Computed values

[HSE06 ΔSCF on r²SCAN+rVV10 geometries] gaseous ethylamine (EtNH2), N atom (bonded to 2 H and C), isolated molecule: core-level N 1s binding energy (from the vacuum level, calibrated to one measured line) = 404.89 eV, core-level N 1s binding-energy shift (relative to N bonded to 3 H in gaseous NH3) = -0.63 eV
[transition-state theory on rev-vdW-DF2//r²SCAN+rVV10 (no better than guessing on published processes)] bare W(110) surface relative to amorphous SiO2 with 4.1 OH nm⁻², initial uptake of methoxo(methyl)bis(methylcyclopentadienyl)hafnium after the inhibitor trimethoxy(propyl)silane (100 Pa; a layer with a one-molecule gap in each cell wherever it stays), precursor partial pressure 10 Pa (remark: this method missed its lab check on sticking probabilities; first steps on ideal surfaces, not a film's selectivity; one patch of a glass that a learned potential made; the limits are for a further step that takes 1 s or no time; the reference surface relaxed to a lower form; the slab has a lower form; this approach missed its lab check on selectivity): lower limit of log10 of the uptake rate on W(110) over that on SiO2 (150 °C) = -5.9, upper limit of log10 of the uptake rate on W(110) over that on SiO2 (150 °C) = 0.1